First-principles data

compound & symmetry & system & theory & remark & result \\
\hline
tetragonal Sc$_3$VRu$_4$ & No. 123 & zirconium incorporated on the scandium sublattice (14-fold site), 1/12 substitution & PBEsol & doubtful & average DOS within approximately ±0.4 eV of the Fermi level 0.592 states/eV per atom \\
orthorhombic Mo$_2$CoRh$_3$Cu$_2$ & No. 21 & - & r2SCAN & - & average DOS within approximately ±0.4 eV of the Fermi level 0.612 states/eV per atom; isotropic shear modulus μ (Hill approximation) 104.1 GPa; polycrystalline Young's modulus (Hill) 275.5 GPa; mixing energy relative to MoRh$_2$Cu and MoCo$_2$Cu in the I4/mmm structure 18.52 meV/atom; VRH Poisson's ratio 0.324; speed of sound (longitudinal, polycrystalline) 6.072 km/s \\
tetragonal Ta$_6$WMo & No. 139 & neutral molybdenum-on-tungsten antisite defect, periodic cell with 32 atoms & HSE06 & - & average DOS within approximately ±0.4 eV of the Fermi level 0.898 states/eV per atom \\
monoclinic La$_2$Pd$_6$Ga & No. 12 & - & LDA & - & average DOS within approximately ±0.4 eV of the Fermi level 0.390 states/eV per atom \\
orthorhombic IrWO$_5$ & No. 38 & - & r²SCAN-L & - & average DOS within approximately ±0.4 eV of the Fermi level 0.269 states/eV per atom \\
211 MAX phase Ta$_2$AlC & - & iridium incorporated on the tantalum sublattice, 1/16 substitution & LDA & - & average DOS within approximately ±0.4 eV of the Fermi level 0.363 states/eV per atom \\
Ti4Co7Ge6 & Im-3m & Au substituting for Co (4-fold site), 1 in 14 & HSE12 & - & average DOS within approximately ±0.4 eV of the Fermi level 0.342 states/eV per atom \\
Nb2WCN2 & P-6m2, no. 187 & substitutional sulfur on the nitrogen site, 1 out of 8 & PBEsol & - & average DOS within approximately ±0.4 eV of the Fermi level 0.270 states/eV per atom \\